Calculated properties

r²SCAN+rVV10 run on Ta10Sb5As2Te [Pm] finished: volume = 20.1 A^3/atom
r²SCANh run on trigonal Ca5Ta4O15 [P-3c1] finished: calculated band-gap energy = 4.75 eV
hybrid DFT (HSE06) run on orthorhombic NaGaSb4 [F222] finished: calculated band-gap energy = 1.01 eV
r²SCAN+rVV10 run on rhombohedral RbPbAt3 [R3c], (12-32)-oriented surface (remark: perhaps lowered by a distortion) finished: surface formation energy = 0.19 J m-2
DFT (r2SCAN) run on hexagonal Zr3B4N [P-6m2], spin-orbit: if heavy finished: minimum eigenvalue of the electron-phonon resistivity tensor ρe-ph at 300 K = 22.86 micro-ohm cm, electrical resistivity anisotropy ratio (max/min) = 1.11, phonon-limited resistivity at 77 K from the Ziman formula (r2SCAN, including any spin-orbit correction) = 1.61 micro-ohm cm, temperature coefficient of the phonon-limited resistivity at 300 K (r2SCAN, with any spin-orbit correction) = 0.466 % per K, Drude relaxation time at 300 K (r2SCAN, with any spin-orbit correction) = 16.9 fs, Drude plasma energy at the r2SCAN level, with any correction for the spin-orbit interaction = 3.50 eV
r²SCAN+rVV10 run on monoclinic K2NaAgAl4S8 [P21/c], (101)-oriented surface finished: surface formation energy = 0.69 J m-2
Boltzmann equation in r²SCAN run on trigonal Fe2RuTe6 [P-31m], temperature: 300 finished: κl,avg at T = 300 K (r²SCAN) = 10.6 W m⁻¹ K⁻¹, lattice contribution to the thermal conductivity along the least conducting axis at 300 K, calculated by solving the BTE with the r²SCAN functional = 10.04 W m⁻¹ K⁻¹, lattice thermal conductivity anisotropy ratio κ_max/κ_min at 300 K (BTE, r2SCAN) = 1.18, ⟨Γ/ω⟩ (phonon BTE, r2SCAN, 300 K) = 0.39 %, off-diagonal share of the lattice thermal conductivity at 300 K from r2SCAN Boltzmann transport = 1.18 %
HSE06+D3 run on K2Li2SrBi2 [R-3m] finished: net magnetization = 0.00 μB per atom
DFT (r2SCAN) run on SrLa3Mn4Sn4 [Pm] finished: largest atomic magnetic moment = 4.19 μB, net magnetization = 0.00 T, magnitude of the spin polarisation of the Fermi-level density of states = 15 %, min(E_non-FM) − EFM = -27 meV per magnetic atom
DFT (r2SCAN) run on tetragonal Li2AuSn2 [I41/amd] finished: net magnetization = 0.00 μB per atom
hybrid DFT (HSE06) run on Si4BC4P [R3m] finished: Nv*K* for holes (HSE06) = 2.6, hole mass mh along the lowest-mass direction with the HSE06 hybrid functional = 0.49 m_e, minimum same-k energy spacing between the topmost valence band and the next near the valence band maximum in HSE06 = 0.03 eV, assured HSE06 complexity factor for holes = 2.6, assured DOS mass md* for holes from HSE06 = 1.39 m_e
DFT (PBEsol) run on rhombohedral Sc2NbMo2C4H [R3m] finished: shear modulus μ = 147 GPa, tensile modulus = 366 GPa